First-principles data

| Crystal | Symmetry | Case | Functional | Result |
|---|---|---|---|---|
| Al$_2$InZr | #123 | - | PBEsol | resistivity times mean free path, ρλ (in the basal plane) 9.640 10⁻¹⁶ Ω m²; resistivity times mean free path, ρλ (along c) 9.673 10⁻¹⁶ Ω m²; Poisson's ratio (Hill average) 0.293; longitudinal speed of sound in a polycrystal 5.274 km/s; transverse speed of sound in a polycrystal 2.851 km/s; elastic Debye temperature 358.5 K |
| MgY2GeN4 | I-42m | - | evGW@r²SCAN | calculated smallest direct gap 3.262 eV |
| Zn$_3$PdCa$_2$ | #166 | - | MACE-MPA-0 (machine-learned potential) | elastic constant C44 27.91 GPa; Poisson's ratio (Hill average) 0.303; longitudinal speed of sound in a polycrystal 4.046 km/s; transverse speed of sound in a polycrystal 2.151 km/s; elastic Debye temperature 265.0 K |
| LuScZnIn | I4/mmm | -1.5% biaxial strain in the (110) plane | PET-MAD-S 1.6 (machine-learned potential) | lowest optical phonon at the zone centre (negative if imaginary) 66.81 cm⁻¹ |
| In2Al5As4P3 | R3m | - | r²SCAN | formation energy -0.56 eV/atom |
| MoTiGe$_2$Si$_2$ | #38 | - | rev-vdW-DF2 | volume 15.0 Å³/atom |
| ZrCl$_3$Br | #31 | - | HSE06+D3(BJ) | calculated smallest direct gap 5.127 eV |
| AlNi | #38 | keeping the AgAl lattice | PBEsol | density of states within about 0.2 eV of the Fermi level 0.605 states/eV per atom |
| AlCd$_2$AgTe$_4$ | #121 | P = 1.5 GPa | HSEsol | lowest optical phonon at the zone centre (negative if imaginary) 31.98 cm⁻¹ |
| InAuNi | #74 | uniaxial [010] strain of +2% | r²SCAN | density of states within about 0.2 eV of the Fermi level 0.419 states/eV per atom; energy relative to the unstrained cell 1.688 meV/atom; uniaxial stress, positive in tension 1.529 GPa |
| VS$_2$ | #166 | (0001) in-plane biaxial strain of +1.6%, no out-of-plane cell relaxation | PBEsol+SOC | density of states within about 0.2 eV of the Fermi level 0.641 states/eV per atom; largest spin moment on one atom 0.418 μB; largest orbital moment on one atom, in size 0.005 μB |
| AlNi$_2$Nb | #123 | - | SevenNet-0 (machine-learned potential) | lowest optical phonon at the zone centre (negative if imaginary) 127.9 cm⁻¹ |